Calculated properties

compound; space group; case; method; remark; result
Ba2AgGa3; Fmmm; K substituting for Ba (next to 2 Ag and 10 Ga), 1 in 8; BEEF-vdW; -; density of states within about 0.4 eV of the Fermi level 0.700 states/eV per atom
MnCrCaP2; I-4m2, no. 119; strontium substituting for calcium (Sr_{Ca}), 1/5 substitution; MS-B86bl; doubtful: it includes the strain energy of another functional's geometry; substitution energy 0.4 eV
YHfN2; R-3m; (11-20) surface, 6.5 Å film; SevenNet-0 (machine-learned potential); -; surface energy 1.7 J/m2
AuPd3La2P4; P-4m2, no. 115; neutral gold-on-palladium antisite defect (Au_{Pd}) (4-fold site), calculated in a cell of 40 atoms; r²SCAN; -; density of states within about 0.4 eV of the Fermi level 0.326 states/eV per atom
SrSnO3; R-3c; (11-20) surface, 11.5 Å film; HSE; -; electron affinity 4.2 eV
Cu2Li14O9; P-3, no. 147; -; N12; doubtful: it includes the strain energy of another functional's geometry; energy of formation -1.5 eV/atom
InNi2U; Fm-3m, no. 225; zirconium substituting for uranium (Zr_{U}), 1/8 substitution; GGA-PBEsol; -; density of states within about 0.4 eV of the Fermi level 1.519 states/eV per atom
WIr8; I4/mmm; Cu substituting for Ir (next to 11 Ir and 1 W), 1 in 24; vdW-DF2; -; density of states within about 0.4 eV of the Fermi level 0.978 states/eV per atom
Ga3CuEu; I4mm, no. 107; silicon substituting for gallium (Si_{Ga}) (5-fold site), 1/15 substitution; GGA-PBEsol; not the ground state; substitution energy -0.1 eV
PtCo3Sc2; P6_3/mmc, no. 194; neutral cobalt-on-platinum antisite defect (Co_{Pt}), 36-atom cell, chemical potentials of the pure elements; HSE; doubtful: it includes the strain energy of another functional's geometry; defect formation energy 1.5 eV
Zn2KCsAs2; P-3m1, no. 164; -; HSE; -; "calculated smallest direct gap 1.040 eV; hole mass (harmonic mean over directions) 0.157 m_e"
Hg3CdSeTe3; R3m, no. 160; antimony substituting for selenium (Sb_{Se}), 1/4 substitution; HSE; -; calculated gap between filled and empty levels 0.000 eV